DFT results

DFT (r2SCAN) gives Bi1 Ni2 Tb5 (space group I4/mcm, tetragonal) a calculated density of 9.34 g/cm^3, an energy relative to competing phases of 21 meV per atom and a DOS(E<sub>F</sub>) of 0.78 per eV per atom.
r2SCAN+rVV10 predicts that C1 Mg1 N2 (space group R-3m, rhombohedral) has a calculated density of 2.50 g/cm^3, an energy relative to competing phases of -325 meV per atom and an atomisation energy per atom of 5.57 eV/atom.